DFT results

bimolecular gas-phase exchange IrCl(CO)3 + SiH2I2 → IrI(CO)3 + SiH2ClI
functional: ωB97X-D3(BJ)
activation entropy at 298 K and 1 bar (from separated reactants, singlet path): -184.8 J/(mol K)
zero-point contribution to the activation enthalpy (from separated reactants, singlet path): 2.5 kJ/mol